{"formula": "bare Ir(111)", "case": "ordered monolayer of the phosphonic acid C6H7O3P (R-PO(OH)2 → RPO3H* + ½ H2, R = phenyl), 3.93 molecules per nm², 2 per cell", "xc": "optB88-vdW on rev-vdW-DF2 geometries", "remark": "not checked against measurements; noisy by about 0.05 eV", "φ (uncoated substrate) [eV]": 5.78}